First-principles data

| crystal | space group | case | theory | remark | result |
|---|---|---|---|---|---|
| AgCu3O4 | Pmmm | - | HISS | doubtful: a missing or small moment may come from starting with too little spin, or none | theoretical band gap E_g 0.00 eV |
| ordered Hg0.6Zn0.4Se0.2Te0.8(010) slab | Imm2 | 4.4 Å slab | GGA-PBEsol | - | surface formation energy 0.20 J m-2 |